Calculated properties

## PtNi3GeSi3 [Pm], +1.6% biaxial strain in the (001) plane, other dimensions held
rVV10 results
N(E) within ~0.2 eV of E_F: 0.355 states/eV per atom
strain-induced change in total energy: 6.930 meV per atom
mean in-plane normal stress in the tension-positive convention: 4.900 GPa

## rhombohedral CoAsO3 [R3c]
DFT (PBEsol) results
N(E) within ~0.2 eV of E_F: 0.246 states/eV per atom